[r2SCAN+rVV10] freestanding rutile-type TiO₂ (P42/mnm) nanosheet with (101) faces and a thickness of 6 cation layers, εxx = εyy = +2%, clean slab (remark: not checked against measurements; the k-mesh can miss a band edge): mean ionization potential (IP) of the top and bottom surfaces = 6.91 eV, electron affinity E_vac − EC (avg. of both sides) = 4.49 eV, calculated bandgap energy (counting any surface states) = 2.42 eV
[HSE06 on r2SCAN+rVV10 geometries] free-standing ZrO₂ slab (parent phase: polar orthorhombic Pca21, orientation: (010), cation layers: 2), polar c axis, bare surfaces (remark: not checked against measurements; the film left that phase as it relaxed, and what it became depends on the search; the k-mesh can miss a band edge): mean ionization potential (IP) of the top and bottom surfaces = 8.18 eV, electron affinity E_vac − EC (avg. of both sides) = 2.65 eV, calculated bandgap energy (counting any surface states) = 5.53 eV
[r2SCAN+rVV10] a free-standing (101) film of 8 cation layers cut from polar orthorhombic (Pca21) Hf0.5Zr0.5O2, polar axis c, Hf and Zr in alternate planes, at -3% biaxial strain, with 1 × (OH⁻ added on the positive face and H⁺ added on the negative face) per 35 Å² cell (remark: the same calculation in HSE06 missed its lab check; sensitive to the arrangement of H; the k-mesh can miss a band edge): depth of the bulk valence band maximum below the vacuum level of the positive polar face = 6.38 eV, bulk-referenced IP on the negative side of the polarization = 6.38 eV
[one-shot HSE06 on r2SCAN+rVV10 orbitals and geometries] vacuum-separated HfO₂ (112) slab containing 8 cation planes and constructed from the tetragonal structure (space group P42/nmc), top and bottom surfaces each with 1 additional O bonded as peroxide per 36 Å² in-plane cell, indices in the 3.6 × 3.6 × 5.2 Å basis (remark: this method missed its lab check; the k-mesh can miss a band edge): IE from the bulk valence band edge (higher-E_vac face) = 9.33 eV, bulk-referenced ionization potential on the side with the lower vacuum level = 8.27 eV